When CH3CH2OH* → CH3CHOH* + H* on Ru(0001) precovered with 2.0 CH2CHCHCH2/nm² (1.02 nm² cell) is calculated with rev-vdW-DF2 (remark: this method missed its lab check on clean surfaces' barriers; it binds differently on the clean surface), the transition-state destabilisation relative to the clean surface, both energies referenced to the gas (positive = less stable) is 0.31 eV.
When the reaction Ir(MeCp)(chd)* → Ir(cyclo[C(CH2)CHCHCHCH])(chd)* + H* on Ir(211) precovered with 7.7 O per nm² (1.82 nm² cell, chd: 1,3-cyclohexadiene) is calculated with RPBE//rev-vdW-DF2 (remark: it binds differently on the clean surface), the transition-state destabilisation relative to the clean surface, both energies referenced to the gas (positive = less stable) is 3.12 eV.
When the decomposition of surface-bound HCHO to surface-bound CH2 and O on Mo(110) with 10.7 coadsorbed F atoms per nm² (1.12 nm² cell) is calculated with RPBE//rev-vdW-DF2 (remark: the layer has a lower arrangement that the search missed; the layer rearranges into a higher form than its reference, and a lower one may exist), the transition-state destabilisation relative to the clean surface, both energies referenced to the gas (positive = less stable) is 0.40 eV.
We ran RPBE//rev-vdW-DF2 on the reaction Co(CH3CH(CH2)NC(CH3)NCH(CH3)CH3)* → Co* + CH3CH(CH2)NC(CH3)NCH(CH3)CH3* on Co/Si-terminated CoSi(100) precovered with 15.4 Si per nm² (1.56 nm² cell) (remark: the surface itself rearranges; the layer is metastable; it binds differently on the clean surface; the clean surface's cell may differ in width) and found that its transition-state destabilisation relative to the clean surface, both energies referenced to the gas (positive = less stable) is -1.21 eV.
We ran rev-vdW-DF2 on the reaction PtF6* → PtF5* + F* on Si-terminated PtSi(011) (axes b < a < c) precovered with 5.1 F per nm² (1.58 nm² cell) (remark: this method missed its lab check on clean surfaces' barriers; the barrier may be too high, as the path starts above the reactants' lowest state; the surface itself rearranges; the layer rearranges into a higher form than its reference, and a lower one may exist; a lower path, on which other bonds change too, may exist; further bonds break past the saddle) and found that its transition-state destabilisation relative to the clean surface, both energies referenced to the gas (positive = less stable) is 2.85 eV.
When the reaction Ti(N(CH3)2)2Cl2* + Si* → Ti(N(CH3)2)2Cl* + SiCl* on Si-terminated C54-TiSi2(111) precovered with 8.8 Si per nm² (1.82 nm² cell) is calculated with r²SCAN+rVV10//rev-vdW-DF2 (remark: the same calculation in rev-vdW-DF2 missed its lab check on clean surfaces' barriers; the search may have missed a lower arrangement of the layer; the barrier may be too low, as DFT didn't follow the whole path; it binds differently on the clean surface; the clean surface's cell may differ in width), the transition-state destabilisation relative to the clean surface, both energies referenced to the gas (positive = less stable) is 0.12 eV.
We ran rev-vdW-DF2 on the reaction Ru(Me-amd)2(CO)2* → Ru(Me-amd)(CO)2* + Me-amd* on Al-terminated RuAl(100) precovered with 1.9 CH3CH(CH2)CH3 per nm² (1.61 nm² cell, Me-amd: N,N'-dimethylacetamidinate) (remark: this method missed its lab check on clean surfaces' barriers; the barrier may be far too high, as the path may not begin at the reactant's lowest pose; the clean surface was searched harder than the layer; DFT didn't follow the whole path; the clean surface's value is doubtful; it binds differently on the clean surface) and found that its transition-state destabilisation relative to the clean surface, both energies referenced to the gas (positive = less stable) is -0.43 eV.
We ran rev-vdW-DF2 on the reaction AlH3(N(CH3)3)* → AlH2(N(CH3)3)* + H* on Al-terminated Al3Ta(110) precovered with 3.6 N(CH3)2 per nm² (1.4 nm² cell) (remark: this method missed its lab check on clean surfaces' barriers; the layer rearranges into a higher form than its reference, and a lower one may exist; only an estimate, as no saddle converged; it binds differently on the clean surface; the clean surface's value is doubtful; the top lies below the separated reactants or products) and found that its transition-state destabilisation relative to the clean surface, both energies referenced to the gas (positive = less stable) is 0.88 eV.
We ran optB88-vdW//rev-vdW-DF2 on the elementary step SiH3N(CH3)2* → N(CH3)2* + SiH3* over the Si termination of NiSi2(111) in the presence of preadsorbed chlorine (8.7 atoms/nm²) (1.15 nm² cell) (remark: the same calculation in rev-vdW-DF2 missed its lab check on clean surfaces' barriers; the surface itself rearranges; it binds differently on the clean surface; the clean surface's value is doubtful) and found that its transition-state destabilisation relative to the clean surface, both energies referenced to the gas (positive = less stable) is 3.08 eV.
We ran rev-vdW-DF2 on the reaction Rh(C2H4)2(acac)* → Rh(CH3C(O)CHC(CH2)O)(C2H4)2* + H* on Rh(111) precovered with 5.7 NH per nm² (1.57 nm² cell, acac: acetylacetonate) (remark: this method missed its lab check on clean surfaces' barriers; the barrier may be far too high, as the path may not begin at the reactant's lowest pose; it binds differently on the clean surface) and found that its transition-state destabilisation relative to the clean surface, both energies referenced to the gas (positive = less stable) is 2.03 eV.
We ran optB88-vdW//rev-vdW-DF2 on the reaction Si3H8* → SiH3SiH2* + SiH3* on Ni/Si-terminated NiSi(111) precovered with 1.9 dmap per nm² (1.54 nm² cell, dmap: 1-dimethylamino-2-propoxide) (remark: the same calculation in rev-vdW-DF2 missed its lab check on clean surfaces' barriers; the layer has a lower arrangement that the search missed; getting through the layer probably has a higher barrier; only an estimate, as no saddle converged; the clean surface's cell may differ in width) and found that its transition-state destabilisation relative to the clean surface, both energies referenced to the gas (positive = less stable) is -0.20 eV.
We ran optB88-vdW//rev-vdW-DF2 on the reaction Si3H8* → SiH3SiH2* + SiH3* on Si-terminated tetragonal MoSi2(112) precovered with 3.6 (Cp) per nm² (1.65 nm² cell) (remark: the same calculation in rev-vdW-DF2 missed its lab check on clean surfaces' barriers; the barrier may be too high, as the path starts above the reactants' lowest state; the layer rearranges into a higher form than its reference, and a lower one may exist; the search may have missed a lower arrangement of the layer; the clean surface's cell may differ in width) and found that its transition-state destabilisation relative to the clean surface, both energies referenced to the gas (positive = less stable) is 1.18 eV.
When the reaction SiH4* + Cl* → SiH3* + HCl* on Si-terminated NbSi2(10-12) precovered with 9.1 Cl per nm² (1.53 nm² cell) is calculated with r²SCAN+rVV10//rev-vdW-DF2 (remark: the same calculation in rev-vdW-DF2 missed its lab check on clean surfaces' barriers; the layer has a lower arrangement that the search missed; the barrier may be too high, as the path starts above the reactants' lowest state; the surface itself rearranges; the layer rearranges into a higher form than its reference, and a lower one may exist; the search may have missed a lower arrangement of the layer; may include a further rebuilding of the surface; it binds differently on the clean surface; the clean surface's value is doubtful), the transition-state destabilisation relative to the clean surface, both energies referenced to the gas (positive = less stable) is 2.69 eV.
When SiCl4* → SiCl3* + Cl* on Br-precovered, Si-terminated tetragonal WSi2(112) (6.4 Br/nm²) (1.24 nm² cell) is calculated with optB88-vdW//rev-vdW-DF2 (remark: the same calculation in rev-vdW-DF2 missed its lab check on clean surfaces' barriers; the layer has a lower arrangement that the search missed; the surface itself rearranges; counts from the reactant's rearranged layer; the top may be too high, as its layer is in a higher form than the reactant's; the clean surface's value is doubtful; it binds differently on the clean surface), the transition-state destabilisation relative to the clean surface, both energies referenced to the gas (positive = less stable) is 1.52 eV.
When the reaction OH* → H* + O* on Ru/Si-terminated CsCl-type RuSi(110) precovered with 13.4 O per nm² (0.97 nm² cell) is calculated with r²SCAN+rVV10//rev-vdW-DF2 (remark: the same calculation in rev-vdW-DF2 missed its lab check on clean surfaces' barriers; the layer has a lower arrangement that the search missed; the barrier may be too high, as the path starts above the reactants' lowest state; the surface itself rearranges; counts from the reactant's rearranged layer; the top may be too high, as its layer is in a higher form than the reactant's; may include a further rebuilding of the surface), the transition-state destabilisation relative to the clean surface, both energies referenced to the gas (positive = less stable) is 0.28 eV.